Simulation summary

alpha-gallium nitride, Na(Ga) defect, ground-state structure at each charge state q
functional: DD-r²SCAN
remark: not checked against measurements
min eig(Pij), elastic dipole tensor, q = -2, EF − E_VBM = 0 (positive for expansion): 9.9 eV
P2 (principal elastic dipole components ordered P1 ≤ P2 ≤ P3, positive = expansive), q = -2, EF = E_VBM: 9.9 eV
maximum eigenvalue of the elastic dipole tensor Pij for q = -2 and EF = E_VBM (positive = expansive): 12.9 eV